CrPt3Se8 (space group C2/m, #12) by PBEsol+DMFT => largest lasting moment of a d shell in the paramagnet 3.206 μB, largest instantaneous moment of a d shell 3.431 μB
In2Sc6SnZn6 (space group C2/m, #12) by DFT-r2SCAN => formation energy -0.48 eV/atom
Al2Ru (space group Fddd, #70), biaxially strained by +1% in the (001) plane by optB86b-vdW => energy relative to the unstrained cell 2.883 meV/atom, mean in-plane stress, positive in tension 3.325 GPa
AgAlCuNi (space group Pmmm, #47), biaxially strained by +1% in the (001) plane by EAM (force field) (remark: doubtful: it relaxed to a cell whose proportions differ from the given one's by over 8%) => volume 14.7 Å³/atom
Li2Mn2Na12O9 (space group P-3, #147) by PBE+U => volume 14.1 Å³/atom
Ba2O6PbZr (space group C2/m, #12) by DFT-PBEsol => mean electron effective mass 0.37 m_e
S3Se5Sn2V2 (space group P3m1, #156), in the ferromagnetic phase by r²SCAN+D3(BJ) => net magnetic moment 0.18 μB/atom
Co2FeNi2Pt (space group P4mm, #99) by MACE-MPA-0 (machine-learned potential) => volume 12.1 Å³/atom